1. tetragonal AlNaSe2 in I-42d: GGA-PBEsol hole effective mass mh* harmonically averaged over directions 0.549 m_e, second-order elastic constant C11 66.49 GPa, second-order elastic constant C12 24.83 GPa, second-order elastic constant C13 26.33 GPa, second-order elastic constant C33 23.97 GPa
2. In3B4N4P3 in R3m: r²SCAN+rVV10 crystallographic density Dx 5.002 g/cm^3, mean NN distance 1.889 Å, unit-cell edge length a 3.090 Å, c lattice constant 64.62 Å, average distance from the In site to the atoms in its nearest-neighbour shell 2.095 Å
3. ZnBi2 in P-3m1, +3.6% shear strain between [1-100] and [0001]: GGA-PBEsol ⟨vF⟩ 7.660 10⁵ m/s, shearing stress (τ) 0.802 GPa
4. Ta6MoW4Co in Imm2: MACE-MPA-0 (machine-learned potential) formation enthalpy -0.12 eV atom⁻¹
5. trigonal NiCo2Hf3Si3 in P3m1: BEEF-vdW mean atomic volume 16.5 Å3/atom
6. trigonal Mg2LaSi2 in P-3m1: BEEF-vdW mean atomic volume 24.8 Å3/atom
7. rhombohedral Nb2Pb3O8 in R-3m: HSE06 hybrid DFT electron band mass 1.48 m_e
8. rhombohedral WCl6 in R-3, +4.5% shear strain between [1-100] and [11-20]: rev-vdW-DF2 ΔE vs. the undeformed cell 1.190 meV/atom, shearing stress (τ) 0.334 GPa
9. CsCl-type ZrCu, +4.5% uniaxial strain along [111]: GGA-PBEsol mean atomic volume 17.0 Å3/atom
10. pyrite-type PbO2 in Pa-3, +3% uniaxial strain along [111]: Hartree-Fock calculated Eg^dir 6.658 eV
11. monoclinic Ge2BiSc3Te8 in Pm: r²SCAN+rVV10 mean atomic volume 30.4 Å3/atom
12. tetragonal SnCa2O4 in I4/mmm, at 16 GPa: WC shear modulus (VRH average) 84.14 GPa, VRH Young's modulus 220.8 GPa, second-order elastic constant C11 375.3 GPa, second-order elastic constant C12 77.81 GPa, second-order elastic constant C13 122.5 GPa
13. orthorhombic Sn4InCa in Immm: WC (remark: doubtful: it includes the strain energy of another functional's geometry) formation enthalpy -0.28 eV atom⁻¹
14. monoclinic C10H8N2S2 in P21/c, at 0.5 GPa: r²SCAN+D4 calculated Eg 2.91 eV
15. ZrSi4C3Ge2 in Imm2: r²SCAN+rVV10 crystallographic density Dx 4.360 g/cm^3, mean NN distance 2.016 Å, unit-cell edge length a 3.140 Å, unit-cell parameter b 3.310 Å, c lattice constant 28.21 Å, average distance from the Zr site to its 2 nearest neighbors 2.178 Å
16. orthorhombic GaPtCoU2 in Pmc21: PET-OMat-S (machine-learned potential) formation enthalpy -0.41 eV atom⁻¹